First-principles data

According to HSEsol, Zn2MgSe3 (space group Cc, monoclinic) has an E_form of -1.03 eV atom⁻¹.
According to HSE06 with spin-orbit coupling where it matters, at 300 K, ordered CdTe0.75S0.25 (space group P3m1, trigonal) has a HSE06 hole DOS mass of 0.53 mₑ.
According to HSE06 hybrid DFT, Pt2La2O7 (space group Fd-3m, cubic) has a computed smallest direct gap of 2.93 eV.
According to Meep, on r2SCAN, Sc3Pd4 (space group R-3) (gap: HSE06, wavelength: 275, period: 100, width: 30, height: 150) has a wire-grid extinction ratio (ER) at λ = 275 nm of 35.0 dB and a transmittance of the wire-grid polariser at a wavelength of 275 nm of 51 %.
At the r2SCAN meta-GGA level, the (001) face of Ir2Fe (space group Immm, orthorhombic) shows a γ_surf of 2.70 J m-2.
According to r2SCAN meta-GGA, PtHoSi (space group Pnma, orthorhombic) has a ρ of 11.74 g/cm3, an E_hull (compound itself excluded from the hull) of 8 meV per atom and a N(E_F) of 0.40 per eV per atom.
At the r2SCAN+rVV10, with independent particles level, Co3Se4 (space group C2/m, monoclinic) (gap: HSE06, wavelength: 365, period: 100, width: 30, height: 150) shows a film refractive index at 365 nm of 2.25 and an imaginary refractive index k of the film at 365 nm of 2.08.
At the r2SCAN, from the optical spectrum level, Nb4TaBa2O9 (space group P4/mmm, tetragonal) shows an ω_p,intra of 3.05 eV.
At the an optimally tuned hybrid (PBE-based, with a spin-orbit correction) level, HgAg2SiSe4 (space group I-4, tetragonal) shows a computed direct–fundamental bandgap difference (optimally tuned hybrid functional) of 0.00 eV.
At the r2SCAN+D4 level, ordered GeSe0.875S0.125 (space group P-1, triclinic) shows an average volume per atom of 23.6 A^3/atom.
At the HSE06 hybrid DFT level, Ho2C2Te (space group C2/m, monoclinic) shows an average volume per atom of 19.3 A^3/atom.
According to Boltzmann equation in PET-MAD, on a structure that the potential relaxed and DFT didn't, with Sb's mass set to 180.9, MgSb2O6 (space group P42/mnm, tetragonal) (temperature: 300, mass of: Sb, mass: 180.9) has an off-diagonal share of the phonon thermal conductivity at 300 K (BTE, machine-learned force field, mass of one atomic species changed) of 0.97 %, a Γ_4ph/Γ_total of heat-carrying modes (300 K, MLIP-based BTE, modified mass for one element) of 2.7 %, a mean free path above which phonons carry half of the heat at 300 K (Boltzmann transport equation, machine-learned potential, altered mass for one element) of 113.8 nm, a κ_L along a at 300 K (MLIP + BTE, one element's mass changed) of 25.66 W/mK, a b-axis lattice thermal conductivity κ_lat at 300 K with mass substitution on one element (machine-learned interatomic potential, phonon BTE) of 25.66 W/mK and a lattice thermal conductivity along the c axis at 300 K (BTE, machine-learning potential) with the atomic mass of one element changed of 28.33 W/mK.